Within DFT (r2SCAN), FeNi3Ir2 in P-1, No. 2 is found to have an E_f of 0.0 eV per atom.
C2H3CuN4S in P21/c was studied in r2SCAN+rVV10, where its E_f equals 0.1 eV per atom.
Within r2SCAN+rVV10, BaAu2Sb2 in P4/nmm, No. 129 is found to have an E_f of -0.7 eV per atom.
Within DFT (r2SCAN), Sc2Ir5Sb in Pbam, No. 55 is found to have an E_f of -0.7 eV per atom.
MnFe4Si3 in Amm2 was studied in DFT (r2SCAN), where its E_f equals -0.3 eV per atom.
La2CuInS5 in Cmc21, No. 36 was studied in DFT (r2SCAN), where its E_f equals -1.7 eV per atom.
SrNi4Al8 in I4/mmm was studied in DFT (r2SCAN), where its E_f equals -0.5 eV per atom.
Within DFT (r2SCAN), TiPd5In2 in I4/mmm is found to have an E_f of -0.6 eV per atom.
Ti2Ni9Pd in P4/mmm, No. 123 was studied in DFT (r2SCAN), where its E_f equals -0.3 eV per atom.
Rb(O2)3 in C2/c, No. 15 was studied in DFT (r2SCAN), where its E_f equals -0.4 eV per atom.
Na2Au2Si in C2/c was studied in DFT (r2SCAN), where its E_f equals -0.3 eV per atom.
LaPdSnGe in Cmcm, No. 63 was studied in DFT (r2SCAN), where its E_f equals -0.9 eV per atom.
CaAuInAl in Cmc21, No. 36 was studied in DFT (r2SCAN), where its E_f equals -0.6 eV per atom.
TlYSnBr6 in P-31c, No. 163 was studied in r2SCAN+rVV10, where its E_f equals -1.4 eV per atom.
Within r2SCAN+U+rVV10, RbTl2TiI6 in P1, No. 1 is found to have an E_f of -0.9 eV per atom.
RbTlCoBr4 in P21/m, No. 11 was studied in r2SCAN+U+rVV10, where its E_f equals -1.1 eV per atom.